Calculated properties

FeY2C2 in No. 12, (001) face, 22.5 Å film / HSE / DOS near EF (about ±0.2 eV) 0.251 states/eV per atom / electron spin polarization in an energy window around EF -19.84 % / highest spin magnetic moment among all atomic sites 2.194 μB
Zn6Ag3Au2 in No. 12, (100) face, 12.5 Å film / optB86b-vdW / DOS near EF (about ±0.2 eV) 0.296 states/eV per atom
Ti4SiC2As in No. 187, (11-20) face, 6.2 Å film / DFT-LDA / DOS near EF (about ±0.2 eV) 0.585 states/eV per atom
Cd2Ba in No. 74, (110) face, 11.0 Å film / GGA-PBEsol / DOS near EF (about ±0.2 eV) 0.801 states/eV per atom
PuTe (plutonium telluride) in No. 225, (110) face, 6.5 Å film / r²SCAN / DOS near EF (about ±0.2 eV) 1.100 states/eV per atom / electron spin polarization in an energy window around EF 90.97 % / highest spin magnetic moment among all atomic sites 5.719 μB
CoMoTaTi in No. 216, (110) face, 4.3 Å film / r²SCAN (remark: doubtful) / DOS near EF (about ±0.2 eV) 0.811 states/eV per atom
GaIn2AgSc4 in No. 166, (10-10) face, 5.6 Å film / r²SCAN / DOS near EF (about ±0.2 eV) 1.069 states/eV per atom
Zr2TiCu in P4/mmm, (110) surface, 10.8 Å film / MS-PBEl (remark: doubtful) / DOS near EF (about ±0.2 eV) 1.266 states/eV per atom
W4Ti3 in No. 42, (010) face, 11.3 Å film / r2SCAN+rVV10 / DOS near EF (about ±0.2 eV) 1.181 states/eV per atom
NiMoAs in No. 189 / r²SCAN / DOS near EF (about ±0.2 eV) 0.778 states/eV per atom
TiWO3 in C2/m, (100) surface, 10.4 Å film / HSE / DOS near EF (about ±0.2 eV) 0.258 states/eV per atom
GaNiV in No. 194, (11-20) face, 6.2 Å film / r²SCAN / DOS near EF (about ±0.2 eV) 0.816 states/eV per atom
LaYAgCu in F-43m / LDA (VWN) / DOS near EF (about ±0.2 eV) 0.861 states/eV per atom / average band velocity magnitude at EF 3.530 10⁵ m/s
Ni3La2Si2, (001) surface slab, about 12 Å thick (on the ordered crystal's own axes) / EV93 / DOS near EF (about ±0.2 eV) 0.699 states/eV per atom
Al6Cu2NiPt in No. 8, (010) face, 8.3 Å film / HSE / DOS near EF (about ±0.2 eV) 0.254 states/eV per atom
AlRuMo in No. 107, (110) face, 4.2 Å film / DFT-LDA / DOS near EF (about ±0.2 eV) 0.860 states/eV per atom
Ta2Te3 in No. 12 / r2SCAN+D3(BJ) / DOS near EF (about ±0.2 eV) 0.336 states/eV per atom
MoTiC2 in No. 166 / HSE / DOS near EF (about ±0.2 eV) 0.250 states/eV per atom / average band velocity magnitude at EF 6.625 10⁵ m/s
HfTi3P2 in I4mm, (100) surface, 5.4 Å film / GGA-PBEsol / DOS near EF (about ±0.2 eV) 1.473 states/eV per atom
CuTiB in No. 63, (001) face, 7.5 Å film / MS1 / DOS near EF (about ±0.2 eV) 0.488 states/eV per atom
TaNiGa in P-6m2 / r²SCAN / DOS near EF (about ±0.2 eV) 0.725 states/eV per atom / average band velocity magnitude at EF 2.959 10⁵ m/s
NbFe4B2, (100) film, about 8 Å thick (on the ordered crystal's own axes), with Ru for the outermost Fe / HSE (remark: doubtful: the cells may be in different spin or electronic states, so their differences needn't come from the stated change) / DOS near EF (about ±0.2 eV) 0.538 states/eV per atom
GaPd5Pt6 in No. 71, (001) face, 17.5 Å film / mBEEF / DOS near EF (about ±0.2 eV) 1.274 states/eV per atom
SnCu2Au2Sb in No. 107, (100) face, 6.2 Å film / HSE (remark: doubtful) / DOS near EF (about ±0.2 eV) 0.294 states/eV per atom